| Compound | Space group | Case | Functional | Remark | Result | observed |
|---|---|---|---|---|---|---|
| Hg<sub>3</sub>S<sub>2</sub>Se | P6<sub>3</sub>mc | - | PET-OMat-S (machine-learned potential) | - | bulk modulus B 45 GPa | - |
| HfMnCoRh | F-43m | +0.5% uniaxial strain along [001] | rMS-RPBEl | - | DOS near E<sub>F</sub> (about ±0.2 eV) 0.382 states/eV per atom; Fermi-surface average of v<sub>F</sub> 4.167 10⁵ m/s; spin polarization ratio near the Fermi energy 61.10 %; maximum local spin moment 3.816 μ_B | - |
| Cu2Bi2SnO4SeS | Cmcm | - | DFT-r2SCAN | - | DOS near E<sub>F</sub> (about ±0.4 eV) 0.169 states/eV per atom | - |
| Hg3ZnSe4 | Amm2 | - | DFT-PBEsol | without LO-TO splitting | top zone-centre optical mode 189 cm^-1 | - |
| Ti<sub>12</sub>HfIn<sub>3</sub> | Imm2 | - | PET-MAD-S 1.6 (machine-learned potential) | - | volume per atom 18.2 Å³ per atom | - |
| ordered Ta<sub>1.5</sub>Nb<sub>0.5</sub>W | Cmmm | - | BEEF-vdW | - | DOS near E<sub>F</sub> (about ±0.4 eV) 0.964 states/eV per atom | - |
| Zn<sub>4</sub>Hg<sub>3</sub>Se<sub>3</sub>Te<sub>4</sub> | R3m | -2% equibiaxial strain in (0001) | DFT-PBEsol | - | volume per atom 27.6 Å³ per atom | - |
| orthorhombic WSnO<sub>4</sub> | - | +4.5% shear deformation between [001] and [100] | AK13 | - | calculated energy gap 1.85 eV | unstrained WSnO4 (α, Pnna): band gap 1.7 eV (approximate) |
| Ru<sub>2</sub>Ge<sub>3</sub> | R-3c | +1% equibiaxial strain in (10-10) | DFT-PBEsol | - | E<sub>strained</sub> − E<sub>unstrained</sub> 2.523 meV per atom; half-trace of the in-plane stress tensor (compression negative) 2.508 GPa | - |
| TaN | P6<sub>3</sub>mc | - | DFT-PBEsol | doubtful | Fermi-surface average of v<sub>F</sub> 3.073 10⁵ m/s | - |
| ordered In<sub>0.5</sub>Ga<sub>0.25</sub>Al<sub>0.25</sub>P | P3m1 | - | PET-OMAD-S (machine-learned potential) | - | enthalpy of formation -0.31 eV/atom | - |
| B<sub>4</sub>N<sub>2</sub>PAs | Cm | - | DFT-r2SCAN | - | calculated density 3.968 g/cm^3; average distance from each atom to its closest neighbor 1.710 Å; cell parameter a 11.11 Å; length of lattice vector b 2.946 Å; length of lattice vector c 5.100 Å; β (conventional cell) 117.3 degrees | - |
| KAgCl<sub>3</sub> | R-3c | - | DFT-PBEsol | - | DOS near E<sub>F</sub> (about ±0.2 eV) 0.254 states/eV per atom | - |
| Nb<sub>4</sub>GaC<sub>2</sub> | R-3m | +2% [11-20] uniaxial strain, lateral dimensions fixed | DFT-r2SCAN | - | DOS near E<sub>F</sub> (about ±0.2 eV) 0.404 states/eV per atom; E<sub>strained</sub> − E<sub>unstrained</sub> 6.278 meV per atom; uniaxial normal stress (compression negative) 6.856 GPa | - |
| Ca<sub>2</sub>GeS<sub>4</sub> | P2<sub>1</sub>/m | uniaxial [001] strain of +1.2% | revPBE0 | - | calculated energy gap 4.10 eV | - |
| PtAgIr<sub>6</sub> | P4/mmm | - | DFT-PBEsol | - | DOS near E<sub>F</sub> (about ±0.2 eV) 1.490 states/eV per atom; isotropic shear modulus μ (Hill approximation) 141.9 GPa; aggregate Young's modulus Y (VRH) 372.0 GPa; second-order elastic constant C<sub>11</sub> 481.3 GPa; second-order elastic constant C<sub>12</sub> 251.8 GPa; second-order elastic constant C<sub>13</sub> 251.4 GPa | - |